Simulation summary

InAlPAs (P222<sub>1</sub>)
functional: mBEEF
ΔH<sub>f</sub>: -0.50 eV per atom

Sc<sub>2</sub>InGa<sub>2</sub>N<sub>5</sub> (I4mm)
functional: PET-OMAD-S (machine-learned potential)
ΔH<sub>f</sub>: -0.79 eV per atom

MgGdPtGe<sub>2</sub> (I-4m2)
functional: r²SCAN
softest optical mode frequency at q = 0 (negative if unstable): 73.16 1/cm

half-Heusler ZrPdGe
functional: r²SCAN
hole effective mass (harmonic mean over directions): 0.469 m_0